DFT results

According to r2SCAN, La6Ga2BC (Cm) has a density of states within about 0.4 eV of the Fermi level of 0.810 states/eV per atom.
At the PBEsol level, the CaGe3(100) surface (I4/mmm) (thickness t = 7.6 Å) shows a surface energy of 0.6 J/m2.
According to PET-OMat-S (machine-learned potential), Ta2CrS5Se (Cm) (remark: doubtful: it includes the strain energy of another functional's geometry) has a formation energy of -0.9 eV/atom.
At the r²SCAN+rVV10 level, a phosphorus-on-oxygen substitution (next to 1 W) in wolframite-type MgWO4 (P2/c) (site fraction 1/16) (remark: doubtful: it includes the strain energy of another functional's geometry) shows a substitution energy of 7.5 eV.
At the r²SCAN+rVV10 level, the Ga5P2AsSb2(100) surface (Imm2) (thickness t = 8.1 Å) shows an ionization energy of 4.8 eV.
According to r2SCAN, a niobium-on-molybdenum substitution in Mo2GaC MAX phase (P63/mmc) (site fraction 1/16) has a lattice constant a of 3.067 Å, a lattice constant c of 13.06 Å, a mean distance from the doped site to its 3 nearest neighbours of 2.156 Å and a change in volume per atom of 0.514 %.
At the r2SCAN level, the NiCu3(11-20) surface (P-6m2) (thickness t = 6.2 Å) shows a net magnetic moment of 0.1 μB/atom.
According to optPBE-vdW, the LiScF4(001) surface (I41/a) (thickness t = 12.5 Å) has an electron affinity of 3.4 eV.
According to PBEsol, Pd substituting for Ag in Au5AgGa2 (I4/mcm) (1 in 4) has a substitution energy of -0.2 eV.
At the r2SCAN level, Sr2MgGa2As4 (C2/m) shows a computed band gap of 0.0 eV.
At the r2SCAN level, neutral antisite cobalt on the iron sublattice in TiFe2Co5 (I4/mmm) (32-atom simulation cell) (remark: doubtful) shows a density of states within about 0.4 eV of the Fermi level of 0.759 states/eV per atom, a spin polarisation near the Fermi level of -26.23 %, a net spin moment of the cell of 52.95 μB and a largest spin moment on one atom of 3.053 μB.
According to HSE06, the Co2NiCu(100) surface (I-4m2) (thickness t = 3.5 Å) has a net magnetic moment of 1.2 μB/atom.